Calculated properties

Calculations on Li2(N3)Cl (Ibam) with GGA-PBE yield a K_0 of 25 GPa.

With r²SCAN, we obtain for Cs2CeF6 (Fm-3m) a K_0 of 13 GPa.

Calculations on VO (Pmmn) with r²SCAN yield a shear elastic modulus of 99 GPa and a Young's modulus (Y) of 252 GPa.

With r²SCAN, we obtain for WMn2B (I4/mcm) a heat of formation of -0.10 eV/atom.